Computed values

The complex formed by gallium on the indium site and molybdenum on the indium site (Ga_In–Mo_In) in bixbyite In₂O₃ (charge +2, spin 1/2, on the In site with 6 O at a mean 2.19 Å and the In site with 6 O at a mean 2.19 Å, about C1 symmetry, nucleus: In with 6 O at 2.11 to 2.30 Å, 3.37 Å from the atom with the most spin) was studied in HSE06, where its indium-115 quadrupole coupling constant eQV_zz/h equals 173 MHz, its asymmetry parameter η equals 0.64, its N↑ − N↓ in the atom's Voronoi cell equals 0.010 electrons, its site-projected net spin of s character (PAW sphere) equals 0.007 electrons, its p contribution to the site's PAW-sphere spin magnetisation equals 0.004 electrons and its atomic d spin population ρ_d (PAW sphere) equals 0.001 electrons.